Simulation summary

Formula & Symmetry & Method & Frequency of the strongest IR mode [cm^-1] & Integrated IR intensity (strongest peak) [km/mol] & IR intensity summed over all modes [km/mol] & Highest longitudinal-optic (LO) polar mode frequency [cm^-1] \\
\hline
Cr5CsS8 & C2/m & r2SCAN and HSE06 & 331 & 951 & 4584 & 388 \\